Relaxed structures from a DFT study of Pt at the Σ7 (21-30)[0001] symmetric tilt grain boundary in hcp Ru

They can include metastable forms and reference structures, such as a clean host or a free molecule. Learned potentials proposed many of the starting structures, and made any amorphous part.

A slab (PtRu107, net moment 4.3 μB), relaxed in r2SCAN with the first 16 atoms held:
108
Lattice="4.2623 7.1544 0 -4.2623 7.1544 0 0 0 36.46" pbc="T T F"
Ru 1.067 2.347 16.278
Ru 1.067 9.502 16.278
Ru -1.064 6.462 17.182
Ru 3.198 6.462 17.182
Ru 1.067 4.999 17.436
Ru 1.067 12.153 17.436
Ru -1.064 8.826 17.639
Ru 3.198 8.826 17.639
Ru 1.067 2.718 18.807
Ru -1.064 4.32 18.838
Ru 1.067 9.873 18.807
Ru -1.064 11.473 18.838
Ru -3.195 7.293 19.244
Ru 1.067 7.293 19.244
Ru -1.064 8.841 20.022
Ru 3.198 8.842 20.022
Ru -1.085 4.452 6.508
Ru -1.043 11.606 6.508
Pt 1.067 2.874 6.684
Ru 1.067 10.03 6.755
Ru -1.078 6.934 7.324
Ru 3.212 6.934 7.324
Ru -3.195 5.448 7.577
Ru 1.067 5.476 7.583
Ru -1.087 2.334 8.154
Ru -1.042 9.488 8.154
Ru -3.195 8.003 8.443
Ru 1.067 7.983 8.418
Ru -1.063 4.937 9.032
Ru -1.065 12.091 9.032
Ru 1.067 3.409 9.332
Ru 1.067 10.565 9.313
Ru -1.063 7.467 9.901
Ru 3.197 7.468 9.901
Ru -3.195 5.959 10.214
Ru 1.067 5.95 10.22
Ru -1.074 2.873 10.797
Ru -1.055 10.028 10.797
Ru -3.195 8.496 11.064
Ru 1.067 8.494 11.067
Ru -1.067 5.438 11.721
Ru 3.201 5.438 11.721
Ru 1.067 3.9 11.965
Ru 1.067 11.06 11.993
Ru -1.064 7.976 12.541
Ru 3.198 7.976 12.541
Ru -3.195 6.454 12.913
Ru 1.067 6.451 12.914
Ru -1.061 3.387 13.45
Ru -1.067 10.542 13.45
Ru 1.067 1.852 13.684
Ru 1.067 9.007 13.682
Ru -1.063 5.928 14.391
Ru 3.197 5.928 14.391
Ru 1.067 4.406 14.689
Ru 1.067 11.558 14.685
Ru -1.064 8.489 15.117
Ru 3.198 8.489 15.117
Ru -3.195 6.971 15.551
Ru 1.067 6.971 15.552
Ru -1.065 3.914 16.168
Ru -1.064 11.069 16.168
Ru 1.067 4.814 20.317
Ru 1.067 11.969 20.317
Ru -1.064 6.302 20.596
Ru 3.198 6.302 20.596
Ru 1.067 2.236 21.375
Ru 1.067 9.39 21.374
Ru -1.064 3.785 21.547
Ru -1.064 10.939 21.547
Ru -3.195 6.845 22.092
Ru 1.067 6.845 22.091
Ru -1.064 8.363 22.531
Ru 3.198 8.363 22.531
Ru 1.067 4.296 23.027
Ru 1.067 11.45 23.027
Ru -1.064 5.835 23.305
Ru 3.198 5.835 23.305
Ru -3.195 8.877 23.977
Ru 1.067 8.877 23.978
Ru -1.064 3.266 24.228
Ru -1.064 10.42 24.228
Ru -3.195 6.339 24.78
Ru 1.067 6.339 24.78
Ru -1.064 7.86 25.15
Ru 3.198 7.86 25.15
Ru 1.067 3.784 25.696
Ru 1.067 10.938 25.696
Ru -1.064 5.309 25.962
Ru -1.064 12.464 25.962
Ru -3.195 8.41 26.615
Ru 1.067 8.409 26.614
Ru -1.064 2.785 26.909
Ru -1.064 9.939 26.909
Ru -3.195 5.826 27.438
Ru 1.067 5.826 27.438
Ru -1.064 7.34 27.795
Ru 3.198 7.34 27.795
Ru 1.067 3.287 28.351
Ru 1.067 10.441 28.351
Ru -1.064 4.813 28.644
Ru -1.064 11.968 28.644
Ru -3.195 7.732 29.194
Ru 1.067 7.732 29.194
Ru -1.064 2.22 29.444
Ru -1.064 9.374 29.444
Ru -3.195 5.501 29.959
Ru 1.067 5.502 29.959

A slab (PtRu107, net moment 6.5 μB), relaxed in r2SCAN with the first 16 atoms held:
108
Lattice="4.2623 7.1544 0 -4.2623 7.1544 0 0 0 36.46" pbc="T T F"
Ru 1.067 2.347 16.278
Ru 1.067 9.502 16.278
Ru -1.064 6.462 17.182
Ru 3.198 6.462 17.182
Ru 1.067 4.999 17.436
Ru 1.067 12.153 17.436
Ru -1.064 8.826 17.639
Ru 3.198 8.826 17.639
Ru 1.067 2.718 18.807
Ru -1.064 4.32 18.838
Ru 1.067 9.873 18.807
Ru -1.064 11.473 18.838
Ru -3.195 7.293 19.244
Ru 1.067 7.293 19.244
Ru -1.064 8.841 20.022
Ru 3.198 8.842 20.022
Ru -1.064 4.442 6.503
Ru -1.064 11.597 6.503
Ru 1.067 2.882 6.756
Ru 1.067 10.036 6.756
Ru -1.064 6.93 7.322
Ru 3.198 6.93 7.322
Ru -3.195 5.443 7.58
Ru 1.067 5.443 7.58
Ru -1.064 2.341 8.142
Ru -1.064 9.495 8.142
Ru -3.195 8.003 8.432
Ru 1.067 8.003 8.432
Ru -1.064 4.934 9.027
Ru -1.064 12.088 9.027
Ru 1.067 3.41 9.303
Ru 1.067 10.564 9.303
Ru -1.064 7.469 9.898
Ru 3.198 7.469 9.898
Ru -3.195 5.951 10.221
Ru 1.067 5.951 10.221
Ru -1.064 2.875 10.798
Ru -1.064 10.03 10.798
Ru -3.195 8.494 11.065
Ru 1.067 8.494 11.065
Ru -1.064 5.438 11.723
Ru 3.198 5.438 11.723
Ru 1.067 3.908 11.99
Ru 1.067 11.062 11.99
Ru -1.064 7.978 12.537
Ru 3.198 7.978 12.537
Ru -3.195 6.455 12.91
Ru 1.067 6.455 12.91
Ru -1.064 3.386 13.449
Ru -1.064 10.541 13.449
Ru 1.067 1.853 13.683
Ru 1.067 9.008 13.683
Ru -1.064 5.928 14.39
Ru 3.198 5.928 14.39
Ru 1.067 4.403 14.683
Ru 1.067 11.557 14.683
Ru -1.064 8.488 15.116
Ru 3.198 8.488 15.116
Ru -3.195 6.971 15.552
Ru 1.067 6.971 15.552
Ru -1.064 3.916 16.167
Ru -1.064 11.07 16.167
Ru 1.067 4.814 20.317
Ru 1.067 11.969 20.316
Ru -1.064 6.302 20.597
Ru 3.198 6.302 20.596
Ru 1.067 2.238 21.375
Ru 1.067 9.393 21.375
Ru -1.065 3.787 21.546
Ru -1.064 10.941 21.546
Ru -3.195 6.846 22.09
Ru 1.067 6.849 22.085
Ru -1.063 8.364 22.532
Ru 3.197 8.364 22.532
Ru 1.067 4.297 23.025
Ru 1.067 11.451 23.025
Ru -1.06 5.837 23.305
Ru 3.194 5.837 23.305
Ru -3.195 8.882 23.976
Ru 1.067 8.877 23.975
Ru -1.064 3.267 24.222
Ru -1.064 10.421 24.222
Ru -3.195 6.336 24.777
Ru 1.067 6.332 24.809
Ru -1.066 7.859 25.148
Ru 3.2 7.859 25.148
Ru 1.067 3.788 25.693
Ru 1.067 10.942 25.691
Ru -1.069 5.311 25.969
Ru -1.06 12.465 25.969
Ru -3.195 8.414 26.617
Ru 1.067 8.402 26.619
Ru -1.065 2.78 26.905
Ru -1.064 9.934 26.905
Ru -3.195 5.839 27.433
Ru 1.067 5.84 27.438
Ru -1.067 7.347 27.785
Ru 3.201 7.347 27.785
Ru 1.067 3.288 28.334
Ru 1.067 10.419 28.355
Ru -1.1 4.794 28.625
Ru -1.029 11.948 28.625
Ru -3.195 7.744 29.204
Ru 1.067 7.829 29.197
Ru -1.037 2.235 29.441
Ru -1.091 9.39 29.441
Pt 1.067 5.419 30.047
Ru -3.196 5.492 29.959

A slab (PtRu107, net moment 7 μB), relaxed in r2SCAN with the first 16 atoms held:
108
Lattice="4.2623 7.1544 0 -4.2623 7.1544 0 0 0 36.46" pbc="T T F"
Ru 1.067 2.347 16.278
Ru 1.067 9.502 16.278
Ru -1.064 6.462 17.182
Ru 3.198 6.462 17.182
Ru 1.067 4.999 17.436
Ru 1.067 12.153 17.436
Ru -1.064 8.826 17.639
Ru 3.198 8.826 17.639
Ru 1.067 2.718 18.807
Ru -1.064 4.32 18.838
Ru 1.067 9.873 18.807
Ru -1.064 11.473 18.838
Ru -3.195 7.293 19.244
Ru 1.067 7.293 19.244
Ru -1.064 8.841 20.022
Ru 3.198 8.842 20.022
Ru -1.064 4.439 6.5
Ru -1.064 11.576 6.514
Ru 1.058 2.869 6.758
Ru 1.076 10.024 6.758
Pt 3.198 6.976 7.239
Ru -1.064 6.923 7.324
Ru -3.183 5.432 7.572
Ru 1.055 5.432 7.572
Ru -1.064 9.489 8.134
Ru -1.064 2.348 8.163
Ru -3.176 8.005 8.435
Ru 1.047 8.005 8.435
Ru -1.064 4.921 9.02
Ru -1.064 12.078 9.04
Ru 1.067 3.413 9.302
Ru 1.067 10.568 9.302
Ru -1.064 7.471 9.903
Ru 3.198 7.474 9.928
Ru -3.197 5.948 10.222
Ru 1.069 5.948 10.222
Ru -1.064 2.876 10.798
Ru -1.064 10.043 10.784
Ru -3.187 8.495 11.065
Ru 1.059 8.495 11.065
Ru -1.064 5.44 11.72
Ru 3.198 5.438 11.727
Ru 1.063 3.909 11.992
Ru 1.07 11.064 11.992
Ru -1.064 7.977 12.541
Ru 3.198 7.978 12.521
Ru -3.194 6.455 12.907
Ru 1.065 6.455 12.907
Ru -1.064 10.539 13.449
Ru -1.064 3.387 13.454
Ru 1.066 1.853 13.682
Ru 1.068 9.007 13.682
Ru -1.064 5.929 14.39
Ru 3.198 5.929 14.391
Ru 1.067 4.404 14.683
Ru 1.067 11.558 14.683
Ru -1.064 8.491 15.116
Ru 3.198 8.487 15.117
Ru -3.195 6.972 15.552
Ru 1.067 6.972 15.552
Ru -1.064 3.916 16.166
Ru -1.064 11.071 16.165
Ru 1.067 4.814 20.317
Ru 1.067 11.969 20.317
Ru -1.064 6.302 20.596
Ru 3.198 6.302 20.596
Ru 1.067 2.236 21.374
Ru 1.067 9.39 21.374
Ru -1.064 3.785 21.547
Ru -1.064 10.939 21.547
Ru -3.195 6.845 22.092
Ru 1.067 6.845 22.092
Ru -1.064 8.362 22.531
Ru 3.198 8.362 22.531
Ru 1.067 4.296 23.027
Ru 1.067 11.45 23.027
Ru -1.064 5.835 23.305
Ru 3.198 5.835 23.305
Ru -3.195 8.877 23.978
Ru 1.067 8.877 23.978
Ru -1.064 3.266 24.227
Ru -1.064 10.42 24.228
Ru -3.195 6.338 24.78
Ru 1.067 6.338 24.78
Ru -1.064 7.86 25.15
Ru 3.198 7.86 25.151
Ru 1.067 3.783 25.696
Ru 1.067 10.938 25.696
Ru -1.064 5.309 25.962
Ru -1.064 12.463 25.962
Ru -3.195 8.409 26.614
Ru 1.067 8.409 26.614
Ru -1.064 2.785 26.909
Ru -1.064 9.939 26.909
Ru -3.195 5.826 27.438
Ru 1.067 5.826 27.438
Ru -1.064 7.34 27.795
Ru 3.198 7.34 27.795
Ru 1.067 3.287 28.351
Ru 1.067 10.441 28.351
Ru -1.064 4.813 28.644
Ru -1.064 11.967 28.644
Ru -3.195 7.731 29.194
Ru 1.067 7.731 29.194
Ru -1.064 2.219 29.444
Ru -1.064 9.374 29.444
Ru -3.196 5.501 29.959
Ru 1.067 5.501 29.959

A slab (PtRu108, net moment 5.1 μB), relaxed in r2SCAN with the first 16 atoms held:
109
Lattice="4.2623 7.1544 0 -4.2623 7.1544 0 0 0 36.46" pbc="T T F"
Ru 1.067 2.347 16.278
Ru 1.067 9.502 16.278
Ru -1.064 6.462 17.182
Ru 3.198 6.462 17.182
Ru 1.067 4.999 17.436
Ru 1.067 12.153 17.436
Ru -1.064 8.826 17.639
Ru 3.198 8.826 17.639
Ru 1.067 2.718 18.807
Ru -1.064 4.32 18.838
Ru 1.067 9.873 18.807
Ru -1.064 11.473 18.838
Ru -3.195 7.293 19.244
Ru 1.067 7.293 19.244
Ru -1.064 8.841 20.022
Ru 3.198 8.842 20.022
Pt -1.064 8.946 5.643
Ru -1.064 4.426 6.509
Ru -1.064 11.594 6.485
Ru 1.075 2.891 6.737
Ru 1.059 10.046 6.737
Ru -1.064 6.921 7.245
Ru 3.198 6.919 7.318
Ru -3.191 5.446 7.574
Ru 1.063 5.446 7.574
Ru -1.064 2.346 8.139
Ru -1.064 9.52 8.2
Ru -3.193 8.008 8.43
Ru 1.064 8.008 8.43
Ru -1.064 4.921 9.035
Ru -1.064 12.091 9.034
Ru 1.058 3.412 9.315
Ru 1.076 10.567 9.315
Ru -1.064 7.461 9.897
Ru 3.198 7.464 9.89
Ru -3.191 5.95 10.217
Ru 1.062 5.95 10.217
Ru -1.064 2.876 10.8
Ru -1.064 10.034 10.797
Ru -3.197 8.492 11.058
Ru 1.069 8.492 11.058
Ru -1.064 5.438 11.724
Ru 3.198 5.439 11.72
Ru 1.069 3.908 11.993
Ru 1.065 11.062 11.993
Ru -1.064 7.978 12.53
Ru 3.198 7.981 12.534
Ru -3.197 6.454 12.91
Ru 1.069 6.454 12.91
Ru -1.064 3.385 13.451
Ru -1.064 10.544 13.464
Ru 1.069 1.852 13.683
Ru 1.065 9.007 13.683
Ru -1.064 5.928 14.389
Ru 3.198 5.927 14.391
Ru 1.066 4.404 14.684
Ru 1.068 11.558 14.684
Ru -1.064 8.485 15.117
Ru 3.198 8.489 15.115
Ru -3.196 6.97 15.551
Ru 1.068 6.97 15.551
Ru -1.064 3.915 16.166
Ru -1.064 11.07 16.164
Ru 1.067 4.814 20.316
Ru 1.067 11.969 20.316
Ru -1.064 6.302 20.596
Ru 3.198 6.302 20.596
Ru 1.067 2.236 21.374
Ru 1.067 9.39 21.374
Ru -1.064 3.785 21.547
Ru -1.064 10.939 21.547
Ru -3.195 6.845 22.091
Ru 1.067 6.845 22.091
Ru -1.064 8.362 22.532
Ru 3.198 8.363 22.531
Ru 1.067 4.296 23.027
Ru 1.067 11.451 23.027
Ru -1.064 5.835 23.305
Ru 3.198 5.835 23.305
Ru -3.196 8.878 23.977
Ru 1.067 8.878 23.977
Ru -1.064 3.266 24.227
Ru -1.064 10.42 24.227
Ru -3.195 6.339 24.78
Ru 1.067 6.339 24.78
Ru -1.064 7.861 25.15
Ru 3.198 7.861 25.15
Ru 1.067 3.784 25.695
Ru 1.067 10.938 25.695
Ru -1.064 5.31 25.962
Ru -1.064 12.464 25.962
Ru -3.196 8.41 26.614
Ru 1.067 8.41 26.614
Ru -1.064 2.786 26.909
Ru -1.064 9.94 26.909
Ru -3.195 5.826 27.438
Ru 1.067 5.826 27.438
Ru -1.064 7.341 27.794
Ru 3.198 7.34 27.795
Ru 1.067 3.288 28.351
Ru 1.067 10.442 28.351
Ru -1.064 4.814 28.645
Ru -1.064 11.968 28.643
Ru -3.195 7.732 29.194
Ru 1.066 7.732 29.194
Ru -1.064 2.22 29.444
Ru -1.064 9.375 29.444
Ru -3.198 5.502 29.959
Ru 1.069 5.502 29.96
